DFT results

Zn at the metal/ceramic-type coincidence boundary joining Cu(111) to the Si-terminated (111) face of 3C-SiC, most open Cu site substituted (one solute per 0.72 nm²), 13:9 commensurate cells, misorientation 13.9°, SiC strains -1.4% and -1.4% by r2SCAN (remark: not checked against measurements; an idealized interface, with no sites tried inside the SiC) -> dopant or impurity segregation energy, bulk Cu substitutional site as zero (negative if trapped) 0.06 eV
grain-boundary Mg in fcc Cu (Σ17 symmetric tilt, (410) plane, [001] axis), segregation site: most open Cu, boundary area per solute atom = 0.79 nm² by r2SCAN (remark: this method missed its lab check) -> dopant or impurity segregation energy, bulk Cu substitutional site as zero (negative if trapped) -0.99 eV
Mn at the coincidence interface of Cu(111) with N-terminated WC-type TaN(0001), one solute atom per 0.66 nm², matched at 4:3 surface cells, rotated by 30°, TaN strained by -0.6% and -0.6% by r2SCAN (remark: not checked against measurements; an idealized interface, with no sites tried inside the TaN) -> solute segregation energy to the lowest-energy site from a substitutional site in bulk Cu (negative if bound) -0.92 eV
Cu(111)/bcc Ta(110) CSL heterointerface containing Zr, solute coverage 1 atom per 0.78 nm², 14:10 coincidence cell, 10.2° rotation, Ta strained 3.1% and -2.7% by RPBE (remark: not checked against measurements; an idealized interface, with no sites tried inside the Ta) -> solute segregation energy to the lowest-energy site from a substitutional site in bulk Cu (negative if bound) -0.48 eV
Mg at the Cu(111)/TiN(111) coincidence interface with N-terminated TiN, 0.66 nm² of interface per solute atom, surface cell ratio 4:3, relative rotation 30°, residual TiN strain -2.4% / -2.4% by PBEsol (remark: not checked against measurements; an idealized interface, with no sites tried inside the TiN; the two sides sheared, so it depends on the coverage) -> solute segregation energy to the lowest-energy site from a substitutional site in bulk Cu (negative if bound) -1.02 eV
Si-segregated Cu(111)/Ru(0001) coincidence interface, substituting on the most compressed Cu site, one solute atom per 0.72 nm², matched at 13:12 surface cells, rotated by 16.1°, Ru strained by -2.7% and -2.7% by r2SCAN (remark: not checked against measurements; an idealized interface, with no sites tried inside the Ru) -> dopant or impurity segregation energy, bulk Cu substitutional site as zero (negative if trapped) 0.00 eV